gaseous Ru(C2H4) (name: (ethylene)ruthenium) was studied in G0W0@ωB97X-D3(BJ)//ωB97X-D3(BJ) (remark: not checked against measurements), where its binding energy of occupied level 7 (counted from the highest, with levels of like energy grouped) equals 8.8 eV, its binding energy of occupied level 8 (counted from the highest, with levels of like energy grouped) equals 10.0 eV, its binding energy of occupied level 9 (counted from the highest, with levels of like energy grouped) equals 10.1 eV, its binding energy of occupied level 10 (counted from the highest, with levels of like energy grouped) equals 12.3 eV, its binding energy of occupied level 11 (counted from the highest, with levels of like energy grouped) equals 14.0 eV and its binding energy of occupied level 12 (counted from the highest, with levels of like energy grouped) equals 15.2 eV.

A Zr substitutional on Hf next to a Ta substitutional on Hf in o-hafnium dioxide (space group Pca2₁) (charge 0, spin 1/2, about C1 symmetry, nucleus: Hf with 7 O at 2.04 to 2.26 Å, 3.38 Å from the atom with the most spin) was studied in PBEsol on HSE06 geometries (remark: the electron may be partly the host's own), where its net spin on the atom (in its Voronoi cell) equals 0.012 electrons.

Within HISS, a Mg substitutional on Si in 3C-carborundum (space group F4̄3m) (net magnetization 3 μB (q = +1), 2 μB (q = 0)) is found to have a mass-weighted displacement ΔQ between the charge states (+1/0) of 0.90 amu^½ Å and a largest displacement of an atom between the charge states (+1/0) of 0.07 Å.

Within r2SCAN on HSE06 geometries, an Ir substitutional on Ti in rutile titanium(IV) oxide (charge +2, spin 3/2, about D2h symmetry, nucleus: O with 3 Ti at 1.95 to 1.97 Å, 3.54 Å from the atom with the most spin, mean of 4 alike) is found to have a quadrupole coupling eQVzz/h of ¹⁷O of 1.45 MHz and a net spin on the atom (in its Voronoi cell) of 0.012 electrons.

An Ir substitutional on B in Al₇BN₈ (space group Cm) (alloy with ordered site occupancies) was studied in HSE06 (remark: spin-orbit coupling matters here, and is left out; less sure for a partly filled d or f shell; the host's gap may be too narrow), where its transition level above valence band (+2/+1) equals 1.20 eV, its transition level below conduction band (+2/+1) equals 3.84 eV, its transition level above valence band (+1/0) equals 1.80 eV, its transition level below conduction band (+1/0) equals 3.25 eV, its transition level above valence band (0/-1) equals 2.99 eV and its transition level below conduction band (0/-1) equals 2.05 eV.

Within PBEsol, diffusion of B along the Σ9 (114)[11̄0] symmetric tilt grain boundary of fcc Rh (remark: the same calculation in r2SCAN missed its lab check) is found to have a segregation energy from its most stable site in bulk Rh (negative if bound) of -0.64 eV.

gaseous SiEtF (name: ethylfluorosilicon) was studied in G0W0@ωB97X-D3(BJ)//ωB97X-D3(BJ), where its binding energy of occupied level 7 (counted from the highest, with levels of like energy grouped) equals 15.8 eV and its binding energy of occupied level 8 (counted from the highest, with levels of like energy grouped) equals 18.0 eV.

a shorted capacitor of wurtzite Al0.67Sc0.33N (0001) on Pt(111) and under Ti(0001) (8 cation planes thick, ordered alloy with zigzag chains of the rarer cation, fcc Pt and hcp Ti strained to fit the film, single domain, polarized away from the top interface) was studied in PBEsol on r2SCAN+rVV10 geometries (remark: the same calculation in HSE06 missed its lab check; an electrode reconstructed; an interface reacted), where its electron barrier (interface that the polarization points away from) equals 0.88 eV, its electron barrier (interface that the polarization points toward) equals 1.96 eV, its hole barrier (interface that the polarization points away from) equals 2.13 eV and its hole barrier (interface that the polarization points toward) equals 1.05 eV.

A Ga atom (bonded to 4 O; 3.88 Å from the defect) at interstitial H (charge -1; as H on metal; nearest metals In at 1.8 Å, In at 2.2 Å, Zn at 2.8 Å, In at 3.2 Å and Ga at 3.4 Å) in a-InGaZnO (In:Ga:Zn = 3:2:1) was studied in r2SCAN (remark: not checked against measurements; a learned potential made the glass; usually not the lowest form at this charge; without the cell's charged background, about 0.2 eV higher per unit of positive charge; with the core hole its sign may differ), where its initial-state Ga 1s binding-energy shift (relative to its element's mean in the defect-free film) equals -0.20 eV and its initial-state Ga 1s binding-energy shift (relative to the same atom without the defect) equals -0.11 eV.

Within LAK on r2SCAN geometries, an O atom (of a hydroxyl; neighbours Ga at 1.91 Å (which has 5 O), Ga at 1.99 Å (5 O); H at 0.989 Å; 0.99 Å from the defect) at interstitial H (charge -1; as a hydroxyl; nearest metals In at 2.4 Å, Ga at 2.4 Å, Ga at 2.5 Å, Ga at 2.8 Å and Ga at 3.1 Å) in a-InGaO (In:Ga = 1:1) (remark: such values missed their lab check; a learned potential made the glass; it may ionize in a larger cell; metals trap two of the electrons, and in HSE06 such forms are almost never as stable as charge +1) is found to have a quadrupole coupling C_Q of ¹⁷O of -6.45 MHz and a field-gradient asymmetry η of 0.21.

An O atom (bonded to 1 Ga and 2 Zn at 1.80 to 1.96 Å) in a-InGaZnO (In:Ga:Zn = 5:1:6) (quenched sample no. 7, free of defects) was studied in LAK on r2SCAN geometries (remark: such values missed their lab check; a learned potential made the glass), where its quadrupole coupling C_Q of ¹⁷O equals 2.34 MHz.

Within r2SCAN on HSE06 geometries, Au on Hf's site in HfZrO4 (space group Pc) (polar orthorhombic phase, Hf and Zr in alternate (001) planes, charge -2, spin 1/2, about C1 symmetry, nucleus: O with 2 Zr at 2.10 to 2.30 Å and 2 Hf at 2.15 to 2.23 Å, 4.46 Å from the atom with the most spin) (remark: in a test radical the isotropic part was over 25% off the all-electron value) is found to have an isotropic ¹⁷O hyperfine coupling a of -4.59 MHz and an axial ¹⁷O hyperfine coupling b (A∥ = a + 2b) of -1.69 MHz.

Within r2SCAN on r2SCAN+rVV10 geometries, the reaction Si-O + H2 → Si-H + H-O of one molecule with one Si-O bond in x = 1.5 composition of a-SiOₓ modeled by Si₄₄O₆₆ (for a single 1.66 Å bond selected for its low transition-state energy, attacked Si coordinated by 3 O and 1 Si, leaving O by 2 Si, Si–O–Si angle 121°) (remark: the same calculation in r2SCAN+rVV10 missed its lab check on reaction energies; the glass is a bond-switching model) is found to have a reaction energy (from the free gas and the empty glass, negative if favourable) of 1.30 eV.

Cl migration by the interstitial mechanism in alpha-quartz GeO2 (space group P3121) (path: the lowest for long-range travel along one line, charge +1) was studied in r2SCAN (remark: not checked against measurements), where its migration barrier at a hydrostatic volume change of -1.5% equals 1.016 eV, its migration barrier at a hydrostatic volume change of +1.5% equals 0.937 eV, its migration barrier at -2% biaxial strain in the (001) plane equals 1.072 eV, its migration barrier at +2% biaxial strain in the (001) plane equals 0.884 eV, its migration barrier at -1% strain under uniaxial stress along [100] in the most favourable orientation equals 0.973 eV and its migration barrier at +1% strain under uniaxial stress along [100] in the most favourable orientation equals 0.927 eV.

Ga on Si's site next to interstitial Cr in diamond cubic Si (space group Fd-3m) (charge +1, spin 2, about Cs symmetry, nucleus: Ga with 4 Si at 2.33 to 2.54 Å and 1 Cr at 2.46 Å, part of the defect, 2.46 Å from the atom with the most spin) was studied in r2SCAN on HSE06 geometries, where its net spin on the atom (in its Voronoi cell) equals -0.016 electrons.

B/F co-substituted rutile TiO₂ (1 Ti-site B and 1 O-site F per 16 f.u.) (lowest-energy configuration found, zero stress, space group P1) was studied in HSE06 on r2SCAN+rVV10 geometries (remark: not checked against measurements; the rutile cell can't hold a distortion that may lower it), where its calculated band gap equals 3.54 eV.